Compound	Space group	Theory	Result
CrNi₅As	P4/mmm, tetragonal	r²SCAN	occupation n_4p per As atom 3.8; As 4p-band center vs. E_F (occupied states) -5.34 eV
Er(NO₃)₃	P2₁/c, monoclinic	r2SCAN+rVV10	occupation n_5d per Er atom 1.2; band center ε_5d − E_VBM of occupied Er states -4.32 eV; occupation n_2p per N atom 1.8; band center ε_2p − E_VBM of occupied N states -7.58 eV; occupation n_2p per O atom 4.4; band center ε_2p − E_VBM of occupied O states -3.03 eV
SrLaCuSi₃	Fmmm, orthorhombic	r²SCAN	occupation n_3p per Si atom 3.2; Si 3p-band center vs. E_F (occupied states) -3.06 eV
AgF	Pmmn	r²SCAN	occupation n_4d per Ag atom 9.9; Ag 4d-band center vs. E_F (occupied states) -1.72 eV; occupation n_2p per F atom 5.7; F 2p-band center vs. E_F (occupied states) -4.13 eV
Ba₅Mg₄Ga₄	I4/m, tetragonal	r²SCAN	occupation n_5p per Ba atom 6.0; Ba 5p-band center vs. E_F (occupied states) -14.05 eV; occupation n_4s per Ga atom 1.7; Ga 4s-band center vs. E_F (occupied states) -5.69 eV; occupation n_4p per Ga atom 3.5; Ga 4p-band center vs. E_F (occupied states) -1.15 eV
Mg₆In₃Al	P3̄m1, trigonal	r²SCAN	occupation n_5s per In atom 1.5; In 5s-band center vs. E_F (occupied states) -5.13 eV; occupation n_5p per In atom 2.6; In 5p-band center vs. E_F (occupied states) -3.15 eV; occupation n_3p per Al atom 2.6; Al 3p-band center vs. E_F (occupied states) -2.98 eV
CsPb2NpCl8	P-1	r2SCAN+U	occupation n_5p per Cs atom 6.0; band center ε_5p − E_VBM of occupied Cs states -7.60 eV; occupation n_6s per Pb atom 2.0; band center ε_6s − E_VBM of occupied Pb states -7.30 eV; occupation n_6p per Pb atom 1.2; occupation n_6d per Np atom 1.6
Nd(SO₄)(OH)	P2₁/c, monoclinic	r²SCAN	occupation n_2p per O atom 4.9; band center ε_2p − E_VBM of occupied O states -2.55 eV
Ti₂ZnGa₃	Cmmm, orthorhombic	r²SCAN	occupation n_3d per Ti atom 3.1; Ti 3d-band center vs. E_F (occupied states) -1.68 eV; occupation n_3d per Zn atom 9.9; Zn 3d-band center vs. E_F (occupied states) -7.75 eV; occupation n_4s per Ga atom 1.1; Ga 4s-band center vs. E_F (occupied states) -6.87 eV
BaZnOSe	P3m1, trigonal	r²SCAN	occupation n_4p per Se atom 5.2; band center ε_4p − E_VBM of occupied Se states -1.68 eV
Mg₃RhAg₂	P3̄m1, trigonal	r²SCAN	occupation n_4d per Rh atom 9.0; Rh 4d-band center vs. E_F (occupied states) -1.91 eV; occupation n_4d per Ag atom 9.9; Ag 4d-band center vs. E_F (occupied states) -5.44 eV
Ba₃Pt₂In	P2₁/c, monoclinic	r²SCAN	occupation n_5p per In atom 2.7; In 5p-band center vs. E_F (occupied states) -2.03 eV